Crystal & Case & Functional & Remark & Change in Gibbs energy on reaction at 25 °C [kJ mol⁻¹] \\
\hline
aq. reaction yielding SiH$_{3}$(NH$_{2}$) + SiF$_{2}$(OH)(OP(O)(OH)$_{2}$) from H$_{3}$PO$_{4}$ + SiF$_{2}$(OH)(NHSiH$_{3}$) & 1 molar in pure water, molecules treated as undissociated, explicit solvent omitted & PBE0-D3(BJ)/SMD//B3LYP-D4 & checked against only a few measurements & -9.2 \\